We ran r2SCAN+rVV10 on a 2D sheet of monoclinic As1 Mn1 S4 (No. 12) (N = 2 layers) and found that its cleavage energy is 0.3 J/m2.

We ran r²SCAN on monoclinic La4 Sb1 Se2 Sn1 (No. 10) and found that its lattice constant a is 7.743 Å, its lattice constant b is 4.517 Å and its lattice constant c is 7.826 Å.

When Ag4Cu2AsPSe8 (C2) is calculated with HSE (remark: doubtful: it includes the strain energy of another functional's geometry), the energy of mixing from Ag2CuPSe4 and Ag2CuAsSe4 in the I-4 structure is 0.238 meV/atom.

When the (110) surface of Heusler ScAu2Al (film 6.9 angstroms in thickness) is calculated with GGA-PBEsol, the surface energy is 1.3 J/m2.

When the (101) surface of tetragonal Co3 Rh2 (No. 139) (film 10.3 angstroms in thickness) is calculated with GGA-PBEsol, the mean distance to the nearest neighbour is 2.426 Å, the distance between the film's outermost nuclei is 9.319 Å and the shortest distance between two atoms is 2.312 Å.

We ran r²SCAN on the (100) surface of tetragonal Au4 Pd3 Y1 (No. 139) (film 6.1 angstroms in thickness) and found that its work function is 4.7 eV.

When AgF2 (Pbcn) is calculated with r²SCAN, the energy of formation is -1.3 eV/atom. In experiments on AgF2 (Pbca), the formation enthalpy is -86 kcal/mol (298 K).

When a substitutional Te impurity at the Se site (site 7 of 7) in trigonal ordered Sn0.75Ge0.25S0.25Se1.75 (No. 156) (substitution level 1/28) is calculated with r2SCAN+D3(BJ), the theoretical gap between filled and empty levels is 0.152 eV.

When the (100) surface of tetragonal Ni1 Pt3 (No. 139) (film 7.7 angstroms in thickness) is calculated with r²SCAN, the net moment is 0.5 μB/atom.

When the (001) surface of anticotunnite dimagnesium silicide (film 12.0 angstroms in thickness) is calculated with GGA-PBEsol, the work function is 3.7 eV.

We ran EV93 on the (110) surface of tetragonal Mn2 V1 Zn1 (No. 123) (film 8.2 angstroms in thickness) (remark: doubtful) and found that its work function is 4.4 eV.

We ran DFT-LDA on CrB4 (Immm) and found that its density of states within about 0.4 eV of the Fermi level is 0.140 states/eV per atom.

When the (110) surface of tetragonal Ag4 Sn1 (No. 87) (film 9.2 angstroms in thickness) is calculated with HISS (remark: doubtful: it includes the strain energy of another functional's geometry), the surface energy is 0.9 J/m2.

When tetragonal C4 Mo1 Ti4 (No. 87) is calculated with r²SCAN, the volume is 11 Å³/atom.

We ran HSE on the (100) surface of tetragonal Au1 Nb2 (No. 129) (film 10.1 angstroms in thickness) (remark: doubtful: it includes the strain energy of another functional's geometry) and found that its surface energy is 2.2 J/m2.

We ran r²SCAN on monoclinic Al4 Cu3 Ir4 Mo1 (No. 5) and found that its shortest distance between two atoms is 2.502 Å.

When the (110) surface of cubic Co1 Ga2 Ru1 (No. 225) (film 10.3 angstroms in thickness) is calculated with DFT-LDA, the surface energy is 2.1 J/m2.

We ran N12 on a neutral Pt-on-Sn antisite in Pt6AgSn (P4/mmm) (32-atom cell) and found that its density of states within about 0.4 eV of the Fermi level is 0.930 states/eV per atom.

When orthorhombic Au1 Cu4 Mg3 Zn1 (No. 42) is calculated with HSE, the theoretical band gap is 0.0 eV.

We ran GGA-PBEsol on monoclinic ordered Cd0.25Hg0.25Zn0.5S0.75Se0.25 (No. 8) and found that its mean electron mass is 0.09 m_e.

We ran r2SCAN+SOC on BaPd2Ge (P63/mmc) and found that its density of states within about 0.4 eV of the Fermi level is 0.539 states/eV per atom.

We ran GGA-PBEsol on a neutral Si vacancy defect (site 5 of 6) in monoclinic ordered Sn0.5Si1.5GeC (No. 6) (vs. pure elements, 32 atoms/cell) and found that its defect formation energy is 2.4 eV.

We ran r²SCAN on Ga substituting for Ge in HfTa2Ge2 (P4/mbm) (1 in 12) and found that its lattice constant a is 6.951 Å, its lattice constant c is 3.534 Å, its mean distance from the doped site to its 9 nearest neighbours is 2.701 Å and its change in volume per atom is -0.012 %.

We ran r²SCAN on PbFCl-type CaHCl (P4/nmm) and found that its theoretical widest gap near the Fermi level is 4.250 eV and its theoretical gap between filled and empty levels is 4.250 eV.

We ran r²SCAN on a substitutional Fe impurity at the vanadium site in L12 VRh3 (doped with 25% iron) and found that its lattice constant a is 3.775 Å, its mean distance from the doped site to its 12 nearest neighbours is 2.684 Å and its change in volume per atom is 0.079 %.

When a neutral N vacancy defect in tetragonal Ge2 N4 Sn1 (No. 122) (28-atom simulation cell) is calculated with GGA-PBEsol (remark: doubtful: the moment doesn't fit the electron count, so bands are partly filled on this k-mesh), the net spin moment of the cell is 0.731 μB and the largest spin moment on one atom is 0.057 μB.

When monoclinic Au3 Pd2 Sn2 (No. 12) is calculated with HSE, the theoretical band gap is 0.0 eV.

We ran HSE12s on a substitutional Nb impurity at the vanadium site in orthorhombic gallium orthovanadate (No. 63) (substitution level 1/6) and found that its theoretical widest gap near the Fermi level is 5.387 eV and its theoretical gap between filled and empty levels is 5.387 eV.

We ran r²SCAN on a substitutional Te impurity at the S site in rhombohedral Ba1 Mg1 O8 S2 (No. 148) (substitution level 1/8) and found that its theoretical widest gap near the Fermi level is 3.903 eV and its theoretical gap between filled and empty levels is 3.903 eV.

We ran DFT-LDA on the (001) surface of monoclinic Ni6 Rh1 Zr2 (No. 12) (film 6.0 angstroms in thickness) and found that its work function is 4.8 eV.

We ran SCAN+rVV10 on orthorhombic Cd1 Mg2 O3 (No. 36) and found that its theoretical band gap is 1.8 eV.

When the (11-20) surface of CaBi2O6 (P-31m) (11.1 Å film) is calculated with HSE, the ionization energy is 8.3 eV.